According to r2SCAN+rVV10, (La, Ce)-codoped Hf0.5Zr0.5O2 in the antipolar Pbca structure (6.25% and 3.12% cation substitution, respectively, with compensating vacancies at 1.56% of O sites) (fully relaxed Zr15Hf14La2CeO63 supercell, one special quasi-random structure) has a La effective coordination number of 6.6, an average bond length of La of 2.392 angstrom, a Hf effective coordination number of 6.7, an average bond length of Hf of 2.130 angstrom, a Zr effective coordination number of 6.7 and an average bond length of Zr of 2.152 angstrom.